Simulation summary

Compound, Symmetry, Case, measured, Functional, Remark, Result
Zr2CN, #194, -, -, PBEsol, -, phonon-limited in-plane resistivity ρ_ab at room temperature 43.01 μΩ·cm; c-axis ρ_e-ph at room temperature 43.81 μΩ·cm; electron-phonon interaction constant lambda 0.764; electronic mean free path at room temperature 3.115 nm
Sc6Al2CN, #225, -1.2% uniaxial strain along [111], -, PBEsol, -, phonon-limited in-plane resistivity ρ_ab at room temperature 21.73 μΩ·cm; c-axis ρ_e-ph at room temperature 21.72 μΩ·cm; electron-phonon interaction constant lambda 0.105; electronic mean free path at room temperature 14.41 nm
ordered Ta0.5Nb0.5Au, #123, on the lattice of TaNbPd2, -, PBEsol, -, phonon-limited in-plane resistivity ρ_ab at room temperature 9.927 μΩ·cm; c-axis ρ_e-ph at room temperature 17.86 μΩ·cm; electron-phonon interaction constant lambda 0.553; electronic mean free path at room temperature 7.093 nm
Mg2Si (magnesium silicide), #129, -, -, r2SCAN, -, phonon-limited in-plane resistivity ρ_ab at room temperature 34.61 μΩ·cm; c-axis ρ_e-ph at room temperature 78.39 μΩ·cm; electron-phonon interaction constant lambda 0.575; electronic mean free path at room temperature 5.418 nm
W3VC4, #187, -, -, r2SCAN, -, phonon-limited in-plane resistivity ρ_ab at room temperature 31.69 μΩ·cm; c-axis ρ_e-ph at room temperature 148.2 μΩ·cm; electron-phonon interaction constant lambda 0.469; electronic mean free path at room temperature 6.551 nm
SrZn, #166, -, -, PBEsol, -, phonon-limited in-plane resistivity ρ_ab at room temperature 33.80 μΩ·cm; c-axis ρ_e-ph at room temperature 34.66 μΩ·cm; electron-phonon interaction constant lambda 0.389; electronic mean free path at room temperature 6.895 nm
HfVInN, #164, on the lattice of HfTiInN, -, PBEsol, -, phonon-limited in-plane resistivity ρ_ab at room temperature 49.09 μΩ·cm; c-axis ρ_e-ph at room temperature 201.1 μΩ·cm; electron-phonon interaction constant lambda 0.688; electronic mean free path at room temperature 4.193 nm
SrCuSi, #187, on the lattice of SrGaSi, -, PBEsol, -, phonon-limited in-plane resistivity ρ_ab at room temperature 16.25 μΩ·cm; c-axis ρ_e-ph at room temperature 104.9 μΩ·cm; electron-phonon interaction constant lambda 0.405; electronic mean free path at room temperature 6.477 nm
AuCu6Si, #187, -, -, r2SCAN, -, phonon-limited in-plane resistivity ρ_ab at room temperature 11.56 μΩ·cm; c-axis ρ_e-ph at room temperature 6.710 μΩ·cm; electron-phonon interaction constant lambda 0.282; electronic mean free path at room temperature 13.65 nm
Hf3NbAl2, #164, -, -, r2SCAN, -, phonon-limited in-plane resistivity ρ_ab at room temperature 116.1 μΩ·cm; c-axis ρ_e-ph at room temperature 74.59 μΩ·cm; electron-phonon interaction constant lambda 0.869; electronic mean free path at room temperature 2.210 nm
AlAu, P-3m1, 4 + 4 superlattice, AlAu (phase not stated): resistivity = 12.4 μΩ cm, PBEsol, -, phonon-limited in-plane resistivity ρ_ab at room temperature 8.635 μΩ·cm; c-axis ρ_e-ph at room temperature 8.618 μΩ·cm; electron-phonon interaction constant lambda 0.396; electronic mean free path at room temperature 12.64 nm
Ir3Ni, #187, -, -, PBEsol, -, phonon-limited in-plane resistivity ρ_ab at room temperature 14.50 μΩ·cm; c-axis ρ_e-ph at room temperature 14.59 μΩ·cm; electron-phonon interaction constant lambda 0.555; electronic mean free path at room temperature 3.998 nm
Ta2WV, #123, -, -, r2SCAN, -, phonon-limited in-plane resistivity ρ_ab at room temperature 13.80 μΩ·cm; c-axis ρ_e-ph at room temperature 13.88 μΩ·cm; electron-phonon interaction constant lambda 0.756; electronic mean free path at room temperature 4.240 nm
RuCuAl4, R-3m, -, -, r2SCAN, doubtful: the smearing may have much effect on the result, phonon-limited in-plane resistivity ρ_ab at room temperature 14.78 μΩ·cm; c-axis ρ_e-ph at room temperature 39.89 μΩ·cm; electron-phonon interaction constant lambda 0.531; electronic mean free path at room temperature 7.415 nm
HfZrAg, #107, -, -, r2SCAN, -, phonon-limited in-plane resistivity ρ_ab at room temperature 21.55 μΩ·cm; c-axis ρ_e-ph at room temperature 19.47 μΩ·cm; electron-phonon interaction constant lambda 0.231; electronic mean free path at room temperature 10.43 nm
Hf3ZrN2S2, P3m1, -, -, r2SCAN, -, phonon-limited in-plane resistivity ρ_ab at room temperature 26.10 μΩ·cm; c-axis ρ_e-ph at room temperature 75.96 μΩ·cm; electron-phonon interaction constant lambda 0.788; electronic mean free path at room temperature 3.762 nm
HfCuAl5, P4/mmm, -, -, r2SCAN, -, phonon-limited in-plane resistivity ρ_ab at room temperature 21.30 μΩ·cm; c-axis ρ_e-ph at room temperature 25.30 μΩ·cm; electron-phonon interaction constant lambda 0.746; electronic mean free path at room temperature 5.678 nm
Ni5ZnSe, #123, -, -, r2SCAN, doubtful, phonon-limited in-plane resistivity ρ_ab at room temperature 37.38 μΩ·cm; c-axis ρ_e-ph at room temperature 31.80 μΩ·cm; electron-phonon interaction constant lambda 0.117; electronic mean free path at room temperature 14.91 nm
Hf4AsC2S, #187, on the lattice of Hf4AuC2S, -, r2SCAN, -, phonon-limited in-plane resistivity ρ_ab at room temperature 24.48 μΩ·cm; c-axis ρ_e-ph at room temperature 51.45 μΩ·cm; electron-phonon interaction constant lambda 0.358; electronic mean free path at room temperature 8.295 nm
Hf4SnC2Se, #187, -, -, r2SCAN, -, phonon-limited in-plane resistivity ρ_ab at room temperature 15.24 μΩ·cm; electron-phonon interaction constant lambda 0.340; electronic mean free path at room temperature 9.510 nm
Cu3Al, #166, -, -, PBEsol, -, phonon-limited in-plane resistivity ρ_ab at room temperature 5.040 μΩ·cm; c-axis ρ_e-ph at room temperature 4.158 μΩ·cm; electron-phonon interaction constant lambda 0.217; electronic mean free path at room temperature 21.59 nm
NbTi2InB, #123, on the lattice of HfTi2InB, -, PBEsol, -, phonon-limited in-plane resistivity ρ_ab at room temperature 100.1 μΩ·cm; c-axis ρ_e-ph at room temperature 60.88 μΩ·cm; electron-phonon interaction constant lambda 0.522; electronic mean free path at room temperature 2.092 nm
TiPt2Ni, I4/mmm, -, -, PBEsol, -, phonon-limited in-plane resistivity ρ_ab at room temperature 18.32 μΩ·cm; c-axis ρ_e-ph at room temperature 11.04 μΩ·cm; electron-phonon interaction constant lambda 0.200; electronic mean free path at room temperature 9.555 nm
NbRuIr2, P4/mmm, -, -, r2SCAN, -, phonon-limited in-plane resistivity ρ_ab at room temperature 10.68 μΩ·cm; c-axis ρ_e-ph at room temperature 9.250 μΩ·cm; electron-phonon interaction constant lambda 0.380; electronic mean free path at room temperature 10.40 nm
Ti7VC4, #160, -, -, r2SCAN, doubtful, phonon-limited in-plane resistivity ρ_ab at room temperature 52.45 μΩ·cm; c-axis ρ_e-ph at room temperature 68.58 μΩ·cm; electron-phonon interaction constant lambda 0.179; electronic mean free path at room temperature 8.092 nm
HfTaC2, #166, -, -, PBEsol, -, phonon-limited in-plane resistivity ρ_ab at room temperature 15.07 μΩ·cm; c-axis ρ_e-ph at room temperature 13.62 μΩ·cm; electron-phonon interaction constant lambda 0.512; electronic mean free path at room temperature 7.156 nm
TiMoRh3Co3, #115, -, -, r2SCAN, -, phonon-limited in-plane resistivity ρ_ab at room temperature 11.69 μΩ·cm; c-axis ρ_e-ph at room temperature 17.89 μΩ·cm; electron-phonon interaction constant lambda 0.252; electronic mean free path at room temperature 9.304 nm
Zr2CO, R-3m, at 2 GPa, -, PBEsol, -, phonon-limited in-plane resistivity ρ_ab at room temperature 11.49 μΩ·cm; c-axis ρ_e-ph at room temperature 30.47 μΩ·cm; electron-phonon interaction constant lambda 0.451; electronic mean free path at room temperature 8.085 nm
RuRh2, I4/mmm, -, -, r2SCAN, -, phonon-limited in-plane resistivity ρ_ab at room temperature 6.442 μΩ·cm; c-axis ρ_e-ph at room temperature 9.341 μΩ·cm; electron-phonon interaction constant lambda 0.435; electronic mean free path at room temperature 7.555 nm
Zr2HfIn3, #123, -, -, r2SCAN, -, phonon-limited in-plane resistivity ρ_ab at room temperature 11.72 μΩ·cm; c-axis ρ_e-ph at room temperature 33.03 μΩ·cm; electron-phonon interaction constant lambda 0.322; electronic mean free path at room temperature 8.879 nm
Mg3La3Zn2Al, #189, -, -, r2SCAN, -, phonon-limited in-plane resistivity ρ_ab at room temperature 152.9 μΩ·cm; c-axis ρ_e-ph at room temperature 90.61 μΩ·cm; electron-phonon interaction constant lambda 0.585; electronic mean free path at room temperature 2.539 nm
SrPt3P, #107, on the lattice of CaPt3P, -, PBEsol, -, phonon-limited in-plane resistivity ρ_ab at room temperature 53.51 μΩ·cm; c-axis ρ_e-ph at room temperature 25.55 μΩ·cm; electron-phonon interaction constant lambda 0.506; electronic mean free path at room temperature 3.756 nm